First-principles data

At the HSE06 level, the Mg–Ta complex (MgHf–TaHf) in monoclinic hafnium dioxide (charge -2, spin 1/2, about C1 symmetry, nucleus: O with 1 Ta at 1.98 Å, 1 Hf at 2.00 Å and 1 Mg at 2.04 Å, 1.98 Å from the atom with the most spin) shows a ¹⁷O isotropic hyperfine coupling constant of 2.76 MHz, an anisotropic part b of the ¹⁷O hyperfine interaction (A∥ = a$_{iso}$ + 2b) of -1.83 MHz, an electric quadrupole interaction constant eQV_zz/h of O-17 of 1.22 MHz, a η of 0.86, a Voronoi spin population of the atom of 0.012 electrons and a p-projected spin magnetization within the atom's PAW sphere of -0.006 electrons.
According to HSE06, the Na–vacancy complex (NaMg–VMg) in periclase (magnesia) (charge -1, spin 1, about C2v symmetry, nucleus: O with 6 Mg at 2.09 to 2.16 Å, 2.78 Å from the atom with the most spin, mean of 2 alike) has a ¹⁷O isotropic hyperfine coupling constant of -4.60 MHz, an anisotropic part b of the ¹⁷O hyperfine interaction (A∥ = a$_{iso}$ + 2b) of -5.90 MHz, an electric quadrupole interaction constant eQV_zz/h of O-17 of -1.27 MHz, a η of 0.40, a Voronoi spin population of the atom of 0.067 electrons and a s-projected spin magnetization within the atom's PAW sphere of 0.002 electrons.
According to DD-PBE0 on HSE06 geometries, the C–Zn complex (CO–ZnAl) in corundum (aluminium oxide) (charge -1, spin 1, about C1 symmetry, nucleus: O with 3 Al at 1.82 to 1.93 Å and 1 Zn at 1.96 Å, 2.88 Å from the atom with the most spin) has a ¹⁷O isotropic hyperfine coupling constant of -14.4 MHz, an anisotropic part b of the ¹⁷O hyperfine interaction (A∥ = a$_{iso}$ + 2b) of -2.88 MHz, an electric quadrupole interaction constant eQV_zz/h of O-17 of 2.22 MHz and a Voronoi spin population of the atom of 0.037 electrons.
According to r2SCAN on HSE06 geometries, Si on Zr's site next to Ti on Zr's site in monoclinic ZrO2 [P21/c] (charge +1, spin 1/2, about C1 symmetry, nucleus: O with 3 Zr at 2.12 to 2.24 Å and 1 O at 2.14 Å, with the most spin) (remark: a lower, rearranged state exists; in a test radical the isotropic part was over 25% off the all-electron value) has a ¹⁷O isotropic hyperfine coupling constant of -105 MHz and an anisotropic part b of the ¹⁷O hyperfine interaction (A∥ = a$_{iso}$ + 2b) of -85.2 MHz.
At the r2SCAN on HSE06 geometries level, the N–N complex (NO–NO) in HZO (HfZrO$_{4}$) [#7] (polar orthorhombic phase, Hf and Zr in alternate (001) planes, charge -1, spin 1/2, on the O site with 2 Hf and 1 Zr at a mean 2.11 Å and the O site with 2 Hf and 2 Zr at a mean 2.19 Å, about C1 symmetry, nucleus: O with 2 Hf at 2.04 to 2.16 Å and 1 Zr at 2.15 Å, 2.68 Å from the atom with the most spin) (remark: this charge is never the stable one; in a test radical the isotropic part was over 25% off the all-electron value) shows a ¹⁷O isotropic hyperfine coupling constant of -16.3 MHz and an anisotropic part b of the ¹⁷O hyperfine interaction (A∥ = a$_{iso}$ + 2b) of -7.80 MHz.
At the HSE06 level, the Ge–Cu complex ($\mathrm{Ge_{Si}}$–$\mathrm{Cu_{i}}$) in α-quartz silicon dioxide [#154] (charge 0, spin 1/2, about C1 symmetry, nucleus: O with 1 Si at 1.60 Å and 1 Ge at 1.76 Å, 3.75 Å from the atom with the most spin) (remark: this charge is never the stable one) shows a ¹⁷O isotropic hyperfine coupling constant of -19.0 MHz, an anisotropic part b of the ¹⁷O hyperfine interaction (A∥ = a$_{iso}$ + 2b) of -3.67 MHz, an electric quadrupole interaction constant eQV_zz/h of O-17 of -6.34 MHz, a η of 0.38, a Voronoi spin population of the atom of 0.020 electrons and a s-projected spin magnetization within the atom's PAW sphere of 0.002 electrons.
According to PBEsol on HSE06 geometries, the Ca–In complex (CaGa–InGa) in monoclinic gallia (charge 0, spin 1/2, on the Ga site with 6 O at a mean 2.00 Å and the Ga site with 6 O at a mean 2.00 Å, about C1 symmetry, nucleus: O with 2 Ga at 1.90 to 2.06 Å and 1 Ca at 2.32 Å, with the most spin) has a ¹⁷O isotropic hyperfine coupling constant of -24.4 MHz, an anisotropic part b of the ¹⁷O hyperfine interaction (A∥ = a$_{iso}$ + 2b) of -75.7 MHz, an electric quadrupole interaction constant eQV_zz/h of O-17 of -6.91 MHz and a Voronoi spin population of the atom of 0.518 electrons.
According to DD-PBE0 on HSE06 geometries, the Ge–N complex (GeY–NO) in cubic yttrium(III) oxide [#206] (charge -1, spin 1/2, on the Y site with 6 O at a mean 2.28 Å, about C1 symmetry, nucleus: O with 1 Ge at 1.91 Å and 3 Y at 2.32 to 2.40 Å, 1.91 Å from the atom with the most spin) (remark: this charge is never the stable one) has a ¹⁷O isotropic hyperfine coupling constant of -59.9 MHz, an anisotropic part b of the ¹⁷O hyperfine interaction (A∥ = a$_{iso}$ + 2b) of -12.6 MHz, an electric quadrupole interaction constant eQV_zz/h of O-17 of -4.12 MHz and a Voronoi spin population of the atom of 0.078 electrons.
At the DD-PBE0 on HSE06 geometries level, the B–Si complex (BSi–SiHf) in zircon-type hafnium orthosilicate (charge -2, spin 1/2, about Cs symmetry, nucleus: O with 1 Si at 1.60 Å and 1 Hf at 2.17 Å, 2.28 Å from the atom with the most spin) shows a ¹⁷O isotropic hyperfine coupling constant of -116 MHz, an anisotropic part b of the ¹⁷O hyperfine interaction (A∥ = a$_{iso}$ + 2b) of -8.27 MHz, an electric quadrupole interaction constant eQV_zz/h of O-17 of 2.89 MHz and a Voronoi spin population of the atom of 0.070 electrons.